When the point defect H_Te in cubic cadmium(II) telluride is calculated with r2SCAN+rVV10, the d_min(H–Cd), q = +1 is 1.92 Å, the off-center distance of the H dopant, charge state +1 is 1.05 Å, the d_min(H–Cd), q = -1 is 1.87 Å and the off-center distance of the H dopant, charge state -1 is 1.47 Å.